Simulation summary

## Al1 Ga2 P2 Sb1 in Imm2, No. 44
LDA results
calculated smallest direct gap: 0.706 eV